orthorhombic rubidium terbium zinc telluride (RbTbZnTe3) (Cmcm, no. 63) / r2SCAN+rVV10 / Zn rms displacement from equilibrium along a, ⟨u_a²⟩^(1/2), at 298 K: 0.128 Å / rms displacement of Zn along the b axis at 298 K: 0.147 Å / 298 K rms displacement ⟨u_c²⟩^(1/2) of zinc atoms: 0.121 Å / Te rms displacement from equilibrium along a, ⟨u_a²⟩^(1/2), at 298 K: 0.109 Å / rms displacement of Te along the b axis at 298 K: 0.124 Å / 298 K rms displacement ⟨u_c²⟩^(1/2) of tellurium atoms: 0.117 Å
SbTb (Fm-3m, cubic) / HSE06 / undoped Seebeck coefficient α at 300 K (scattering rate ∝ DOS): -1 uV/K / undoped Seebeck coefficient α at 600 K (scattering rate ∝ DOS): -3 uV/K / undoped Seebeck coefficient α at 900 K (scattering rate ∝ DOS): -4 uV/K
C<sub>16</sub>H<sub>8</sub>Cl<sub>2</sub>Cu<sub>2</sub>N<sub>4</sub>O<sub>2</sub> (P-1, triclinic) / HSE06 + SOC (remark: The electrons are so heavy that they may hop rather than move in bands, which the calculation assumes) / undoped Seebeck coefficient α at 600 K (scattering rate ∝ DOS): 481 uV/K / undoped Seebeck coefficient α at 900 K (scattering rate ∝ DOS): 441 uV/K
Bi<sub>2</sub>O<sub>5</sub>Ti (Cmc2<sub>1</sub>, orthorhombic), electron transport / HSE06 + SOC / highest power factor normalised by the relaxation time at 300 K: 3.5 ×10¹⁰ W/(m K² s) / highest power factor normalised by the relaxation time at 600 K: 9.1 ×10¹⁰ W/(m K² s) / highest power factor normalised by the relaxation time at 900 K: 14 ×10¹⁰ W/(m K² s)
Ag<sub>8</sub>F<sub>6</sub>S (R-3, rhombohedral), holes / HSE06 + SOC / S (300 K, doping 1e+18 cm⁻³): 661 uV/K / S (300 K, doping 1e+19 cm⁻³): 464 uV/K / S (300 K, doping 1e+20 cm⁻³): 273 uV/K / S (300 K, doping 1e+21 cm⁻³): 120 uV/K
Fe(C<sub>4</sub>H<sub>4</sub>N<sub>8</sub>)(SCN)<sub>2</sub>·2H<sub>2</sub>O (P-1, triclinic) / r2SCAN+rVV10 / F<sub>vib</sub>(50 K): 175 meV/atom / F<sub>vib</sub>(100 K): 174 meV/atom / F<sub>vib</sub>(200 K): 168 meV/atom / F<sub>vib</sub>(298 K): 158 meV/atom / F<sub>vib</sub>(600 K): 104 meV/atom / F<sub>vib</sub>(1000 K): -9 meV/atom
Au<sub>2</sub>CaF<sub>8</sub> (P4/mcc, tetragonal) / r2SCAN / 298 K rms displacement ⟨u_c²⟩^(1/2) of calcium atoms: 0.095 Å / u<sub>rms</sub> of Ca perpendicular to c at 298 K: 0.111 Å / 298 K rms displacement ⟨u_c²⟩^(1/2) of gold atoms: 0.110 Å / u<sub>rms</sub> of Au perpendicular to c at 298 K: 0.105 Å / 298 K rms displacement ⟨u_c²⟩^(1/2) of fluorine atoms: 0.152 Å / u<sub>rms</sub> of F perpendicular to c at 298 K: 0.147 Å
In<sub>2</sub>S<sub>3</sub> (R-3, rhombohedral) / r2SCAN / root-mean-square displacement of In along one axis at 0 K: 0.041 Å / root-mean-square displacement of S along one axis at 0 K: 0.052 Å
CdLi<sub>2</sub>Sn (F-43m, cubic) / r2SCAN + SOC (remark: The undoped crystal's own electrons and holes change the coefficient by 10 μV/K or more up to 10²⁰ per cm³ at 300 K, up to 10²⁰ at 600 K and up to 10²⁰ at 900 K, and the second set's often at heavier doping and lower temperature too. Those values hang on the overlap, and on giving electrons and holes the same relaxation time. r2SCAN can close a real gap. HSE06 gives these bands no gap) / undoped Seebeck coefficient α at 300 K (scattering rate ∝ DOS): 65 uV/K / undoped Seebeck coefficient α at 600 K (scattering rate ∝ DOS): 84 uV/K / undoped Seebeck coefficient α at 900 K (scattering rate ∝ DOS): 85 uV/K
trigonal Cr<sub>2</sub>S<sub>3</sub>, evaluated at temperature T = 600 K / r2SCAN / frequency at 50% cumulative lattice thermal conductivity for 100 nm grains: 87 cm-1 / frequency at 90% cumulative lattice thermal conductivity for 100 nm grains: 168 cm-1
Co5AlO8 (R-3m), at 600 K / r2SCAN+U / median mean free path of heat carriers: 65 nm / median speed of heat-carrying phonons: 4.1 km s⁻¹ / median phonon scattering time for heat-carrying modes: 14 ps
Sc<sub>2</sub>SnTe<sub>4</sub> (C2/m, monoclinic) / r2SCAN+rVV10 / root-mean-square displacement of Sc along one axis at 298 K: 0.113 Å / root-mean-square displacement of Sn along one axis at 298 K: 0.135 Å / root-mean-square displacement of Te along one axis at 298 K: 0.107 Å
La2GeI2 (R-3m) / r2SCAN+rVV10 / specific heat capacity at constant volume c<sub>V</sub> (T = 298 K): 0.202 J/g·K
EuKNaO<sub>5</sub>Ta (P4/nmm, tetragonal) / r2SCAN / 298 K rms displacement ⟨u_c²⟩^(1/2) of tantalum atoms: 0.067 Å / u<sub>rms</sub> of Ta perpendicular to c at 298 K: 0.070 Å / 298 K rms displacement ⟨u_c²⟩^(1/2) of oxygen atoms: 0.113 Å / u<sub>rms</sub> of O perpendicular to c at 298 K: 0.093 Å
LiSrBi (Pnma) / r2SCAN + SOC (remark: The undoped crystal's own electrons and holes change the coefficient by 10 μV/K or more up to 10¹⁸ per cm³ at 600 K and up to 10¹⁹ at 900 K, and the second set's often at heavier doping and lower temperature too. Those values hang on the gap, and on giving electrons and holes the same relaxation time. r2SCAN usually makes a gap too narrow. HSE06 gives these bands a gap of 0.50 eV) / undoped electrical conductivity over relaxation time along the a axis at 300 K: 0.00039 ×10¹⁸ per Ω m s / undoped electrical conductivity over relaxation time along the a axis at 600 K: 0.067 ×10¹⁸ per Ω m s / undoped electrical conductivity over relaxation time along the a axis at 900 K: 0.48 ×10¹⁸ per Ω m s / undoped electrical conductivity over relaxation time along the b axis at 300 K: 0.00030 ×10¹⁸ per Ω m s / undoped electrical conductivity over relaxation time along the b axis at 600 K: 0.067 ×10¹⁸ per Ω m s / undoped electrical conductivity over relaxation time along the b axis at 900 K: 0.55 ×10¹⁸ per Ω m s
Al<sub>2</sub>S<sub>4</sub>Zn (I-42m, tetragonal) / r2SCAN (remark: without LO-TO splitting) / top zone-centre optical mode: 479 cm-1
CsO<sub>2</sub>Tl (R-3m, rhombohedral), evaluated at temperature T = 300 K / r2SCAN / lattice thermal conductivity along the a axis: 3.6 W/(m K) / phonon thermal conductivity along b: 3.6 W/(m K) / κ<sub>L</sub> along c: 2.5 W/(m K)
MgSnTe2 (P3m1) / r2SCAN+rVV10 / 298 K rms displacement ⟨u_c²⟩^(1/2) of magnesium atoms: 0.139 Å / u<sub>rms</sub> of Mg perpendicular to c at 298 K: 0.137 Å / 298 K rms displacement ⟨u_c²⟩^(1/2) of tin atoms: 0.137 Å / u<sub>rms</sub> of Sn perpendicular to c at 298 K: 0.144 Å / 298 K rms displacement ⟨u_c²⟩^(1/2) of tellurium atoms: 0.131 Å / u<sub>rms</sub> of Te perpendicular to c at 298 K: 0.129 Å
Ga<sub>2</sub>Te<sub>3</sub> (Imm2, orthorhombic), electron transport / HSE06 + SOC / maximum power factor per unit relaxation time (PF/τ) for Seebeck magnitudes ≥ 100 μV/K at 300 K: 14 ×10¹⁰ W/(m K² s) / maximum power factor per unit relaxation time (PF/τ) for Seebeck magnitudes ≥ 100 μV/K at 600 K: 50 ×10¹⁰ W/(m K² s)
BaGaLaS<sub>4</sub> (P2<sub>1</sub>/m, monoclinic), holes / HSE06 + SOC / S (600 K, doping 1e+18 cm⁻³): 616 uV/K / S (600 K, doping 1e+19 cm⁻³): 418 uV/K / S (600 K, doping 1e+20 cm⁻³): 225 uV/K / S (600 K, doping 1e+21 cm⁻³): 61 uV/K
MgIn2Se4 (R-3m), holes / HSE06 + SOC / highest power factor normalised by the relaxation time at 300 K: 6.7 ×10¹⁰ W/(m K² s) / highest power factor normalised by the relaxation time at 600 K: 21 ×10¹⁰ W/(m K² s) / highest power factor normalised by the relaxation time at 900 K: 36 ×10¹⁰ W/(m K² s)
RbBrO3 (R3m) / r2SCAN (remark: signs depend on the cell's orientation) / r<sub>33</sub>: -2.65 pm/V / r<sub>51</sub>: -0.85 pm/V / r<sub>13</sub>: -0.53 pm/V / r<sub>22</sub>: 0.30 pm/V
V6SnSb (Pm-3) / PBEsol + SOC / temperature coefficient of resistance (TCR) at 300 K: 0.38 % per K / resistivity ρ at T = 77 K: 11 micro-ohm cm / 300 K resistivity of a 8 nm line along the most conductive of the three axes: 100 micro-ohm cm / electronic mean free path λ at T = 300 K weighted by contribution to the current: 2.0 nm / Drude relaxation time at 300 K: 7.2 fs / electronic heat conductivity λ<sub>e</sub> at 300 K by the Wiedemann–Franz–Lorenz law: 8.5 W/(m K)
PSTm (Pnma, orthorhombic), evaluated at temperature T = 600 K / r2SCAN / median mean free path of heat carriers: 13 nm / median speed of heat-carrying phonons: 2.4 km s⁻¹ / median phonon scattering time for heat-carrying modes: 5.6 ps
BiO<sub>3</sub>Sr (C2/m, monoclinic) / r2SCAN + SOC (remark: The undoped crystal's own electrons and holes change the coefficient by 10 μV/K or more up to 10¹⁸ per cm³ at 600 K and up to 10¹⁹ at 900 K, and the second set's often at heavier doping and lower temperature too. Those values, of which some even have their sign reversed, hang on the gap, and on giving electrons and holes the same relaxation time. r2SCAN usually makes a gap too narrow. HSE06 gives these bands a gap of 0.97 eV) / relaxation-time-normalized conductivity at 300 K (undoped, third-highest principal value): 4.1e-05 ×10¹⁸ per Ω m s / relaxation-time-normalized conductivity at 600 K (undoped, third-highest principal value): 0.026 ×10¹⁸ per Ω m s / relaxation-time-normalized conductivity at 900 K (undoped, third-highest principal value): 0.30 ×10¹⁸ per Ω m s
AgCuO<sub>4</sub>Sb (Imma, orthorhombic) / r2SCAN / Ag-projected mean phonon frequency: 93 cm-1 / Cu-projected mean phonon frequency: 200 cm-1 / Sb-projected mean phonon frequency: 223 cm-1 / O-projected mean phonon frequency: 445 cm-1
O<sub>8</sub>SnSrV<sub>2</sub> (C2/c, monoclinic) / r2SCAN / centre of the most intense infrared absorption band: 732 cm-1 / highest infrared intensity among the vibrational modes: 3107 km/mol / total infrared absorption intensity: 9807 km/mol / max. polar LO freq.: 1000 cm-1
Ga<sub>2</sub>MnRh<sub>3</sub> (P-3m1, trigonal) / r2SCAN / magnetic moment per atom: 0.8 μ_B/atom
MnOSe (Pnma, orthorhombic) / r2SCAN+rVV10 / root-mean-square displacement of Mn along one axis at 298 K: 0.086 Å / root-mean-square displacement of O along one axis at 298 K: 0.094 Å / root-mean-square displacement of Se along one axis at 298 K: 0.092 Å
Mg<sub>2</sub>MnMoO<sub>6</sub> (P1, triclinic) / r2SCAN+U and HSE06 / centre of the most intense infrared absorption band: 470 cm-1 / highest infrared intensity among the vibrational modes: 1105 km/mol / total infrared absorption intensity: 11038 km/mol / max. polar LO freq.: 815 cm-1
LiNa<sub>3</sub>O<sub>6</sub>Pb<sub>2</sub> (C2/m, monoclinic) / r2SCAN (remark: without LO-TO splitting) / top zone-centre optical mode: 504 cm-1
stibivanite (O<sub>5</sub>Sb<sub>2</sub>V) (C2/c, monoclinic), evaluated at temperature T = 300 K / r2SCAN+U / frequency below which phonons contribute 50% of κ<sub>L</sub>: 44 cm-1 / frequency below which phonons contribute 90% of κ<sub>L</sub>: 274 cm-1